## chd ligand loss on Rh(211) (RhO(chd)* → RhO* + chd*), chd: 1,3-cyclohexadiene
rev-vdW-DF2 results
remark: this method missed its lab check; the barrier may be too low, as DFT didn't follow the whole path
activation barrier from the adsorbed reactant: 0.12 eV

## scission of surface-bound HF into adsorbed F and H on the Si-terminated (011) plane of PtSi (Miller indices referred to axes with b < a < c)
rev-vdW-DF2 results
F-H distance in the transition state (breaking bond): 1.07 Å
magnitude of the transition state's imaginary frequency (rigid slab): 332 cm-1
net Bader charge on the adsorbate in the transition state: -0.20 e
zero-point correction to the forward barrier: -0.07 eV